1. beta-cristobalite-type GeO2 (I-42d): G0W0+BSE binding energy of the lowest direct exciton 1.212 eV, energy of the lowest bright exciton 6.005 eV, refractive index at 589 nm with excitons 1.651 [observed: GeO2 (quartz, P3121): refractive index = 1.735]